Simulation summary

Calculations on the gas-phase reaction CH3NHCN → CH2NCN + H2 with ωB97M-V//PBE0-D3(BJ) (remark: not checked against measurements) yield a molar reaction enthalpy at 298 K of 129.4 kJ mol⁻¹. With PW6B95-D3(BJ)//ωB97X-D3(BJ), we obtain for the abstraction reaction RuCl4 + SiH3 → RuCl3 + SiH3Cl in the gas phase (remark: the same calculation in ωB97M-V missed its lab check on transition metals' reaction enthalpies; a ground state's spin is unsure) a ΔH of reaction at 298 K of -209.4 kJ mol⁻¹. With r2SCAN-D4//ωB97X-D3(BJ) (ωB97X-V for some structures), we obtain for the gas-phase oxidative addition Ru(cymene) + NH3 → RuH(cymene)(NH2) (cymene: p-cymene) (remark: the same calculation in ωB97M-V missed its lab check on transition metals' reaction enthalpies) a ΔH of reaction at 298 K of -205.0 kJ mol⁻¹. With rev-vdW-DF2//PBE0-D3(BJ), we obtain for the gas-phase reaction RuCp2 → RuCp + Cp (remark: not checked against measurements) a molar reaction enthalpy at 298 K of 576.8 kJ mol⁻¹. Calculations on the gas-phase ligand-exchange reaction HfCl4 + SiH(CH3)3 → HfHCl3 + SiCl(CH3)3 with r2SCAN-D4//ωB97X-D3(BJ) (remark: not checked against measurements) yield a ΔH of reaction at 298 K of 88.6 kJ mol⁻¹. Calculations on the gas-phase reaction Mo(EtCp)2H2 + NH3 → Mo(EtCp)2H(NH2) + H2 with ωB97M(2)//PBE0-D3(BJ) (remark: not checked against measurements) yield an enthalpy change of the reaction at 298 K of 64.4 kJ mol⁻¹. With r2SCAN-D4//ωB97X-D3(BJ) (ωB97X-V for some structures), we obtain for the gas-phase oxidative addition of CH3OH to Ru(C6H6) to form RuH(C6H6)(CH3O) (remark: the same calculation in ωB97M-V missed its lab check on transition metals' reaction enthalpies) a ΔH of reaction at 298 K of -193.8 kJ mol⁻¹. With ωB97M(2)//PBE0-D3(BJ), we obtain for the gas-phase reaction MoOF3 + NH3 → MoOF2(NH2) + HF (remark: not checked against measurements) an enthalpy change of the reaction at 298 K of 28.4 kJ mol⁻¹. Calculations on the gas-phase reaction MoO2Br2 + Si(OSiH3)3 → MoO2Br + SiBr(OSiH3)3 (second reactant: a molecular model of an E′ centre, which is a threefold Si with an unpaired electron; surface modeled: silica) with PBE0-D3(BJ)//ωB97X-D3(BJ) (remark: not checked against measurements; the pair has a much lower bound form, so the molecule may stay on the site instead) yield a ΔH of reaction at 298 K of -67.8 kJ mol⁻¹. With r2SCAN-D4//PBE0-D3(BJ), we obtain for the gas-phase reaction Ta(NMe2)5 + HF → TaF(NMe2)4 + HNMe2 (remark: not checked against measurements) an enthalpy change of the reaction at 298 K of -116.7 kJ mol⁻¹. With PBE0-D3(BJ)//ωB97X-D3(BJ), we obtain for the gas-phase ligand-exchange reaction Ga(CH3)3 + SiH(CH3)3 → GaH(CH3)2 + Si(CH3)4 (remark: not checked against measurements) a ΔH of reaction at 298 K of -14.4 kJ mol⁻¹. With PW6B95-D3(BJ)//ωB97X-D3(BJ), we obtain for the abstraction reaction HfF4 + CH3 → HfF3 + CH3F in the gas phase (remark: the same calculation in ωB97M-V missed its lab check on transition metals' reaction enthalpies; strong spin-orbit coupling is left out) a ΔH of reaction at 298 K of 187.9 kJ mol⁻¹. With PW6B95-D3(BJ)//ωB97X-D3(BJ), we obtain for the gas-phase ligand exchange MoO2Cl2 + BH3 → MoH(O)2Cl + BH2Cl (remark: not checked against measurements) a ΔH of reaction at 298 K of 28.4 kJ mol⁻¹. Calculations on the gas-phase reaction Al(C2H5)Br2 → Al(C2H5)Br + Br with ωB97M(2)//PBE0-D3(BJ) (remark: not checked against measurements) yield a molar reaction enthalpy at 298 K of 426.5 kJ mol⁻¹. Calculations on the gas-phase reaction Ge(nPr)Cl3 → GeHCl3 + propene with ωB97M(2)//PBE0-D3(BJ) (remark: not checked against measurements) yield an enthalpy change of the reaction at 298 K of 135.1 kJ mol⁻¹. With CCSD(T)//PBE0-D3(BJ), we obtain for the gas-phase reaction CF2CCHCCF → CF2CCCCF + H a molar reaction enthalpy at 298 K of 351.2 kJ mol⁻¹. Calculations on the gas-phase reaction HfCl4 + Si(OH)(OSiH3)3 → Hf(OSi(OSiH3)3)Cl3 + HCl (second reactant: a molecular model of a lone silanol; surface modeled: silica) with PBE0-D3(BJ)//ωB97X-D3(BJ) (remark: not checked against measurements) yield a ΔH of reaction at 298 K of -10.7 kJ mol⁻¹. Calculations on the gas-phase oxidative addition IrCp(CO) + CH4 → IrH(CH3)Cp(CO) with CCSD(T)//ωB97X-D3(BJ) (remark: the same calculation in ωB97M-V missed its lab check on transition metals' reaction enthalpies; strong spin-orbit coupling is left out) yield a ΔH of reaction at 298 K of -175.8 kJ mol⁻¹. Calculations on the gas-phase reaction BH3 + NH3 → BH2(NH2) + H2 with PBE0-D3(BJ) (remark: not checked against measurements) yield an enthalpy change of the reaction at 298 K of -140.4 kJ mol⁻¹ and a molar reaction entropy Δ_rS_m at 298 K and 1 bar of -22 J/(mol K). Calculations on the gas-phase reaction SeH(NCO) → Se + HNCO with CCSD(T)//PBE0-D3(BJ) (remark: not checked against measurements) yield an enthalpy change of the reaction at 298 K of 89.4 kJ mol⁻¹. With r2SCAN-D4//PBE0-D3(BJ), we obtain for the gas-phase reaction ZrCl3(NHEt) → ZrCl3(NH2) + C2H4 (remark: not checked against measurements) an enthalpy change of the reaction at 298 K of 81.1 kJ mol⁻¹. Calculations on the gas-phase reaction RuF3 + SiH4 → RuHF2 + SiH3F with CCSD(T)//PBE0-D3(BJ) (remark: not checked against measurements) yield an enthalpy change of the reaction at 298 K of -177.2 kJ mol⁻¹. Calculations on the gas-phase reaction Ni(EtCp)2 → NiH(EtCp) + cyclo[C(CHCH3)CHCHCHCH] with RPBE//PBE0-D3(BJ) (remark: not checked against measurements) yield a molar reaction enthalpy at 298 K of 189.6 kJ mol⁻¹. Calculations on the gas-phase reaction BH2F → BHF + H with r2SCAN+rVV10//PBE0-D3(BJ) (remark: not checked against measurements) yield a molar reaction enthalpy at 298 K of 415.6 kJ mol⁻¹. With PBE0-D3(BJ), we obtain for the gas-phase reaction NbBr4 → NbBr3 + Br (remark: not checked against measurements) a molar reaction enthalpy at 298 K of 340.1 kJ mol⁻¹ and a ΔrS at 298 K, 1 bar of 146 J/(mol K). Calculations on the gas-phase silylation Ti(N(CH3)2)2Cl2 + SiH4 → Ti(N(CH3)2)(SiH3)Cl2 + HN(CH3)2 with PW6B95-D3(BJ)//ωB97X-D3(BJ) (remark: not checked against measurements) yield a ΔH of reaction at 298 K of 111.0 kJ mol⁻¹. With r2SCAN-D4//PBE0-D3(BJ), we obtain for the gas-phase reaction Li(NMe2) → LiH + MeN=CH2 (remark: not checked against measurements) an enthalpy change of the reaction at 298 K of 150.2 kJ mol⁻¹. With ωB97M-V//ωB97X-D3(BJ), we obtain for the gas-phase oxidative addition of NH3 to MoCl4 to form MoH(NH2)Cl4 (remark: this method missed its lab check on transition metals' reaction enthalpies; a species has a lower, rearranged form) a ΔH of reaction at 298 K of 126.8 kJ mol⁻¹, a reaction free energy ΔG at 100 °C and 1 bar of 185.6 kJ mol⁻¹, a reaction free energy ΔG at 200 °C and 1 bar of 200.8 kJ mol⁻¹, a reaction free energy ΔG at 300 °C and 1 bar of 215.5 kJ mol⁻¹ and a reaction free energy ΔG at 400 °C and 1 bar of 230.0 kJ mol⁻¹. Calculations on the gas-phase reaction HfI4 + cyclo[OSiH2OSiH2OSiH2] → Hf(OSiH2OSiH2OSiH2I)I3 (second reactant: a molecular model of a siloxane ring of three Si; surface modeled: silica) with ωB97M-V//ωB97X-D3(BJ) (remark: not checked against measurements; the new group bends back onto the metal, which a surface may not allow; the bond is only partly broken in the product) yield a ΔH of reaction at 298 K of -25.2 kJ mol⁻¹, a reaction free energy ΔG at 100 °C and 1 bar of 31.0 kJ mol⁻¹, a reaction free energy ΔG at 200 °C and 1 bar of 47.0 kJ mol⁻¹, a reaction free energy ΔG at 300 °C and 1 bar of 62.9 kJ mol⁻¹ and a reaction free energy ΔG at 400 °C and 1 bar of 78.7 kJ mol⁻¹. With CCSD(T)//PBE0-D3(BJ), we obtain for the gas-phase reaction GeBr4 + H2O → GeBr3(OH) + HBr (remark: not checked against measurements) an enthalpy change of the reaction at 298 K of 35.2 kJ mol⁻¹. With ωB97M(2)//PBE0-D3(BJ), we obtain for the gas-phase reaction InI3 + H2S → InI2(SH) + HI (remark: not checked against measurements) an enthalpy change of the reaction at 298 K of 53.6 kJ mol⁻¹. With PW6B95-D3(BJ)//ωB97X-D3(BJ), we obtain for the gas-phase reaction Si(CH3)3(OCH3) + Si(O)(OSiH3)3 → Si(CH3)3(OCH2) + Si(OH)(OSiH3)3 (second reactant: a molecular model of a non-bridging oxygen, which is an Si-O radical; surface modeled: silica) (remark: not checked against measurements) a ΔH of reaction at 298 K of -106.2 kJ mol⁻¹.